Task: estimate the DFT (PBE) result for a neutral Pt-on-Ti antisite (site 2 of 4) in TiPtSi2 (Pm) (32-atom cell).
Answer: average DOS within approximately ±0.4 eV of the Fermi level 0.543 states/eV per atom

Q: What does revPBE give for chlorine at the sulfur position (Cl$_{S}$) in ordered MgS$_{0.5}$Se$_{0.5}$ (I-4m2) (1 out of 8) (remark: doubtful: it includes the strain energy of another functional's geometry)?
A: The substitution energy is 1.63 eV.

Task: estimate the DFT (PBE) result for the ScGaO$_3$(100) surface (C2/m) (6.3 Å slab).
Answer: theoretical bandgap energy 3.57 eV

Q: What does rigid-ion Morse (force field) give for ordered Sn$_{0.25}$Ge$_{0.75}$O$_2$ (Immm)?
A: The volume is 10.0 Å3/atom.